Computed values

the aqueous silicon oxynitride etch step in which water breaks the Si-O bond of the model cluster Si(NH2)3-OSiH3 with the help of H3PO4 (3 added explicit waters, c(etchant) = 1 mol/L, along the associative path) was studied in r²SCAN-D4/SMD//B3LYP-D4 (remark: this method missed its lab check), where its Gibbs energy of the fourth intermediate relative to the separated reactants (adduct, 25 °C) equals -52.5 kJ/mol, its Gibbs energy of the fifth transition state relative to the separated reactants (Si-O forms and H transfer, 25 °C) equals -30.0 kJ/mol, its Gibbs energy of the fifth intermediate relative to the separated reactants (adduct, 25 °C) equals -96.1 kJ/mol, its Gibbs energy of the sixth transition state relative to the separated reactants (Si-O breaks and H transfer, 25 °C) equals -24.6 kJ/mol and its Gibbs energy of the product complex relative to the separated reactants (25 °C) equals -60.2 kJ/mol.

the gas-phase dissociative electron attachment e⁻ + NiCl2(OMe2) → NiCl(OMe2) + Cl⁻ was studied in PBE0-D3(BJ)//ωB97X-D3(BJ) (remark: not checked against measurements), where its thermochemical threshold energy at 0 K equals -0.12 eV.

Within LAK on r²SCAN geometries, In-doped ZnO (P63mc, 2.08% of Zn sites substituted, 8.8×10²⁰ cm⁻³) (regularly spaced neutral dopants, constrained to the pristine r2SCAN cell, no SO coupling) (remark: the same calculation in HSE06 missed its lab check) is found to have an optical effective mass along c (undoped host with as many electrons in rigid bands) of 0.427 m_e and an optical effective mass perpendicular to c (undoped host with as many electrons in rigid bands) of 0.443 m_e.

Within harmonic transition-state theory on optB88-vdW//rev-vdW-DF2, MoCl4* + H* → MoCl3* + HCl* on the Si-terminated (10-11) surface of hexagonal MoSi2 (remark: the same calculation in rev-vdW-DF2 missed its lab check on barriers; the surface itself rearranges; the saddle is only one stage's, and another may be higher; DFT didn't follow the whole path) is found to have a log10 of the forward rate constant in s⁻¹ (200 °C, per site at unit coverages) of 0.5, a log10 of the forward rate constant in s⁻¹ (300 °C, per site at unit coverages) of 2.7, a log10 of the forward rate constant in s⁻¹ (400 °C, per site at unit coverages) of 4.2 and a log10 of the backward rate constant in s⁻¹ (300 °C, per site at unit coverages) of 4.9.

An O atom (bonded to 4 In; 2.78 Å from the defect) at an O vacancy holding one H (charge +1; as H on metal; the missing O was bonded to 4 In; nearest metals In at 2.1 Å, In at 2.2 Å, In at 2.3 Å, In at 2.6 Å and In at 3.5 Å) in amorphous phase of In-Ga-Zn-O with 10:1:1 cation stoichiometry was studied in LAK on r²SCAN geometries (remark: such values missed their lab check; a learned potential made the glass), where its quadrupole coupling C_Q of ¹⁷O equals 1.76 MHz.

Pt in hcp Ru at the symmetric tilt grain boundary with boundary plane (10-12) and rotation axis [1-210] (A = 0.69 nm² per solute) was studied in DFT (PBEsol) (remark: only its sign in r2SCAN was checked against measurements), where its Rice-Wang change in the work of separation per solute atom (negative if embrittling) (solute left where the cleavage finds it) equals -0.26 eV.

the reactant complex of the gas-phase protolysis MnCp2 + N2H4 → Mn(NH2NH)Cp + CpH (sextet) was studied in ωB97X-D3(BJ), where its H-C distance (bond that the reaction forms) equals 2.59 Å and its H-C Mayer bond order (bond that the reaction forms) equals 0.03.

an isolated Ga⁰–Zr⁰ atom pair (collision: head-on, energy: CM frame, electronic state: lowest found) was studied in scalar-relativistic CCSD(T) (remark: not checked against measurements), where its distance of closest approach (at 1 eV) equals 2.005 Å, its distance of closest approach (at 30 eV) equals 1.370 Å, its distance of closest approach (at 100 eV) equals 1.080 Å, its distance of closest approach (at 300 eV) equals 0.831 Å, its distance of closest approach (at 1000 eV) equals 0.611 Å and its distance of closest approach (at 3000 eV) equals 0.4314 Å.

a layer of adsorbed I atoms on Si/Ti-terminated C54 TiSi2(131) (lattice parameters a < b < c) (slab area 1.11 × 10⁻¹⁴ cm² per cell) was studied in rev-vdW-DF2, where its work function (6.3 per nm²) equals 5.05 eV, its mean Bader charge per adsorbate (6.3 per nm²) equals -0.37 e, its work function (7.2 per nm²) equals 5.08 eV, its mean Bader charge per adsorbate (7.2 per nm²) equals -0.36 e, its work function (8.1 per nm²) equals 4.92 eV and its mean Bader charge per adsorbate (8.1 per nm²) equals -0.35 e.

the aqueous conversion of [TiF3(H2O)3] (octahedral, doublet) to [TiF3(H2O)2] (trigonal bipyramidal, doublet) (balanced by liquid water) was studied in PBE0-D3(BJ)/SMD//B3LYP-D4 with no outer waters (remark: not checked against measurements), where its standard Gibbs energy change at 25 °C equals 11.2 kJ/mol.

the gas-phase protonolysis TS for WF6 + HI → WF5I + HF (singlet-state reaction) was studied in ωB97X-D3(BJ), where its magnitude of the imaginary frequency equals 804 cm-1 and its total Hirshfeld charge on the first reactant's atoms equals -0.12 e.

a 3-atom Mo cluster on Al(111) (lowest flat-lying form) was studied in r²SCAN+rVV10, where its shortest Mo-Mo distance within the cluster equals 2.37 Å, its shortest distance to a surface Al atom equals 2.56 Å, its net Hirshfeld spin moment on the cluster equals 1.3 μB and its adhesion energy against the free cluster frozen in this shape (positive if bound) equals 7.94 eV.